Simulation summary

trigonal Sc3Cu2Ga(11-21) surface [P-3m1] by r2SCAN+rVV10 => surface energy 1.7 J/m2
orthorhombic ScPtGe(101) surface [Pnma] by RPBE => CO adsorption energy using the revised PBE functional of Hammer, Hansen and Nørskov -0.92 eV, RPBE adsorption energy of F -1.92 eV, CO adsorption energy minus fluorine adsorption energy with the RPBE functional 1.00 eV
monoclinic Tb6AuSb5 [C2/m] by r2SCAN (remark: 4f moments left out) => net magnetic moment μ 0.0 Bohr magnetons per atom
tetragonal MgCdSn2P4 [I-4] by the study of doping limits (r2SCAN, against HSE06's band edges) => p-type pinning energy relative to the VBM 0.50 eV, E_C − E_F at the n-type doping limit -0.06 eV
monoclinic La6Rh3Pd [P2_1/m] by r2SCAN+rVV10 => shear modulus 12 GPa, Young's modulus 34 GPa
cubic Ba2CaSeO6 [Fm-3m] by r2SCAN => average volume per atom 14 Å³ per atom
Sc2Ti2O7 [C2/m], (111) surface by r2SCAN => ionization energy 6.9 eV
hexagonal gallium(III) iodate(10-11) surface [P6_3] by r2SCAN (remark: may be polar) => surface energy 0.7 J/m2